{"compound": "SrTiO3 perovskite (1 Zn_Ti + 1 O vacancy per 4 f.u.)", "system": "lowest-energy config. found, stress = 0, SG Cm, pseudocubic a ≤ b ≤ c", "method": "PBEsol on r²SCAN+rVV10 geometries", "remark": "not checked against measurements; its symmetry isn't settled", "average BEC of Sr along a [e]": 2.44, "mean Sr BEC along b [e]": 2.48, "Born effective charge along c averaged over all Sr ions [e]": 2.62, "average BEC of Ti along a [e]": 6.31, "mean Ti BEC along b [e]": 6.11, "Born effective charge along c averaged over all Ti ions [e]": 5.65}
{"compound": "8-formula-unit SrTiO3 perovskite supercell with 5 Ba substituted for Sr", "system": "single SQS realization, lattice and atoms fully relaxed at zero pressure, Cm, axes apc ≤ bpc ≤ cpc", "method": "PBEsol on r²SCAN+rVV10 geometries", "remark": "not checked against measurements", "average BEC of Sr along a [e]": 2.60, "mean Sr BEC along b [e]": 2.58, "Born effective charge along c averaged over all Sr ions [e]": 2.58, "average BEC of Ba along a [e]": 2.77, "mean Ba BEC along b [e]": 2.79, "Born effective charge along c averaged over all Ba ions [e]": 2.79}
{"compound": "perovskite SrHfO3 with 2 Y for Hf and 1 O vacancy in 8 formula units", "system": "lowest arrangement found, stress-free, space group Pm, pseudocubic axes a ≤ b ≤ c", "method": "PBEsol on r²SCAN+rVV10 geometries", "remark": "not checked against measurements", "average BEC of Sr along a [e]": 2.51, "mean Sr BEC along b [e]": 2.45, "Born effective charge along c averaged over all Sr ions [e]": 2.48, "average BEC of Hf along a [e]": 5.68, "mean Hf BEC along b [e]": 5.53, "Born effective charge along c averaged over all Hf ions [e]": 5.48}
{"compound": "perovskite SrTiO3 with 1 Sr replaced by La and 1 Ti by Al in a supercell of 4 formula units", "system": "lowest arrangement found, (110) film at -2% biaxial strain, space group Pm, pseudocubic axes a ≤ b", "method": "PBEsol on r²SCAN+rVV10 geometries", "remark": "not checked against measurements; for one orientation of the dopants; its symmetry isn't settled", "average BEC of Sr along a [e]": 2.60, "mean Sr BEC along b [e]": 2.60, "Born effective charge along c averaged over all Sr ions [e]": 2.57, "average BEC of La along a [e]": 4.28, "mean La BEC along b [e]": 4.28, "Born effective charge along c averaged over all La ions [e]": 4.13}
{"compound": "perovskite-type SrTiO3", "system": "(110) film at -3% biaxial strain, space group Imm2, pseudocubic axes a ≤ b", "method": "PBEsol on r²SCAN+rVV10 geometries", "remark": "not checked against measurements", "average BEC of Sr along a [e]": 2.56, "mean Sr BEC along b [e]": 2.56, "Born effective charge along c averaged over all Sr ions [e]": 2.50, "average BEC of Ti along a [e]": 7.14, "mean Ti BEC along b [e]": 7.14, "Born effective charge along c averaged over all Ti ions [e]": 7.40}
{"compound": "8-formula-unit SrTiO3 perovskite supercell with 4 Hf substituted for Ti", "system": "single SQS, fully relaxed, space group Cc, pseudocubic a ≤ b ≤ c", "method": "PBEsol on r²SCAN+rVV10 geometries", "remark": "not checked against measurements", "average BEC of Sr along a [e]": 2.48, "mean Sr BEC along b [e]": 2.56, "Born effective charge along c averaged over all Sr ions [e]": 2.56, "average BEC of Ti along a [e]": 6.38, "mean Ti BEC along b [e]": 6.10, "Born effective charge along c averaged over all Ti ions [e]": 6.10}
{"compound": "8-formula-unit SrTiO3 perovskite supercell with 4 Ca substituted for Sr", "system": "single SQS, (001) film under -1% biaxial strain, space group Pm, pseudocubic axes a ≤ b", "method": "PBEsol on r²SCAN+rVV10 geometries", "remark": "not checked against measurements; for one orientation of the dopants", "average BEC of Sr along a [e]": 2.52, "mean Sr BEC along b [e]": 2.48, "Born effective charge along c averaged over all Sr ions [e]": 2.58, "average BEC of Ca along a [e]": 2.48, "mean Ca BEC along b [e]": 2.61, "Born effective charge along c averaged over all Ca ions [e]": 2.47}
{"compound": "RP-structured Sr3Ti2O7", "system": "(001) film at +3% biaxial strain, space group Cmc21, the ideal Ruddlesden-Popper cell's axes a ≤ b", "method": "PBEsol on r²SCAN+rVV10 geometries", "remark": "not checked against measurements", "average BEC of Sr along a [e]": 2.45, "mean Sr BEC along b [e]": 2.45, "Born effective charge along c averaged over all Sr ions [e]": 2.68, "average BEC of Ti along a [e]": 6.05, "mean Ti BEC along b [e]": 6.05, "Born effective charge along c averaged over all Ti ions [e]": 5.85}
{"compound": "4-formula-unit perovskite SrTiO3 cell containing 1 In and 1 Ta in place of Ti atoms", "system": "lowest-energy configuration found, zero stress, space group P1, pseudocubic axes with a ≤ b ≤ c", "method": "PBEsol on r²SCAN+rVV10 geometries", "remark": "not checked against measurements", "average BEC of Sr along a [e]": 2.51, "mean Sr BEC along b [e]": 2.53, "Born effective charge along c averaged over all Sr ions [e]": 2.61, "average BEC of Ti along a [e]": 6.43, "mean Ti BEC along b [e]": 6.45, "Born effective charge along c averaged over all Ti ions [e]": 5.96}
{"compound": "RP-structured Sr2TiO4", "system": "(001) film clamped to the lattice of SrRuO3, space group I4/mmm, the ideal Ruddlesden-Popper cell's axes a ≤ b", "method": "PBEsol on r²SCAN+rVV10 geometries", "remark": "not checked against measurements", "average BEC of Sr along a [e]": 2.37, "mean Sr BEC along b [e]": 2.37, "Born effective charge along c averaged over all Sr ions [e]": 2.72, "average BEC of Ti along a [e]": 6.92, "mean Ti BEC along b [e]": 6.92, "Born effective charge along c averaged over all Ti ions [e]": 5.23}
{"compound": "SrTiO3/LaScO3 superlattice (perovskite structure, (111) orientation)", "system": "cation planes per layer: 2 and 2 alternating, stress: 0, space group: P1, axes: pseudocubic, a ≤ b ≤ c", "method": "PBEsol on r²SCAN+rVV10 geometries", "remark": "not checked against measurements", "average BEC of Sr along a [e]": 2.50, "mean Sr BEC along b [e]": 2.56, "Born effective charge along c averaged over all Sr ions [e]": 2.60, "average BEC of La along a [e]": 4.07, "mean La BEC along b [e]": 4.30, "Born effective charge along c averaged over all La ions [e]": 4.24}
{"compound": "perovskite SrTiO3 with 1 Si for Ti in 8 formula units", "system": "stress-free, space group R-3, pseudocubic axes a ≤ b ≤ c", "method": "PBEsol on r²SCAN+rVV10 geometries", "remark": "not checked against measurements", "average BEC of Sr along a [e]": 2.55, "mean Sr BEC along b [e]": 2.55, "Born effective charge along c averaged over all Sr ions [e]": 2.55, "average BEC of Ti along a [e]": 7.12, "mean Ti BEC along b [e]": 7.12, "Born effective charge along c averaged over all Ti ions [e]": 7.12}
{"compound": "8-formula-unit SrTiO3 perovskite supercell with 2 Sn substituted for Ti", "system": "one quasi-random cell, stress-free, space group Cmc21, pseudocubic axes a ≤ b ≤ c", "method": "PBEsol on r²SCAN+rVV10 geometries", "remark": "not checked against measurements; its symmetry isn't settled", "average BEC of Sr along a [e]": 2.52, "mean Sr BEC along b [e]": 2.55, "Born effective charge along c averaged over all Sr ions [e]": 2.55, "average BEC of Sn along a [e]": 4.25, "mean Sn BEC along b [e]": 5.12, "Born effective charge along c averaged over all Sn ions [e]": 5.12}
{"compound": "Ruddlesden-Popper Sr2TiO4 in which La occupies 1 of the Sr sites and Al occupies 1 of the Ti sites in each 4-formula-unit cell", "system": "lowest arrangement found, stress-free, space group Pmm2, the ideal Ruddlesden-Popper cell's axes a ≤ b", "method": "PBEsol on r²SCAN+rVV10 geometries", "remark": "not checked against measurements", "average BEC of Sr along a [e]": 2.39, "mean Sr BEC along b [e]": 2.39, "Born effective charge along c averaged over all Sr ions [e]": 2.68, "average BEC of La along a [e]": 3.97, "mean La BEC along b [e]": 3.97, "Born effective charge along c averaged over all La ions [e]": 4.48}